Al5P4As in I-4, neutral Al interstitial, 40-atom cell by r²SCAN → largest displacement of a host atom 0.166 angstrom
ThRhSi$_3$ in I4mm, tetragonal, Th$_\text{i}$[0] center, 25-atom host supercell by r²SCAN → largest displacement of a host atom 1.639 angstrom
β-MoB, O$_\text{i}$[0] center, 28-atom host supercell by PBEsol → largest displacement of a host atom 0.287 angstrom
BaAlGe in P-6m2, neutral H interstitial, 24-atom cell by r²SCAN → largest displacement of a host atom 0.215 angstrom
Bi3As5 in R3m, neutral H interstitial, 32-atom cell by PBE → largest displacement of a host atom 0.455 angstrom
Si in Ia-3, neutral H interstitial, 32-atom cell by PBE → largest displacement of a host atom 0.106 angstrom
Re$_7$B$_3$ in P6$_3$mc, hexagonal, Re$_\text{i}$[0] center, 40-atom host supercell by PBEsol → largest displacement of a host atom 2.253 angstrom
ordered Ga$_{0.5}$Al$_{3.5}$N$_3$P in P1, triclinic, Al$_\text{i}$[0] center, 32-atom host supercell by PBE → largest displacement of a host atom 0.816 angstrom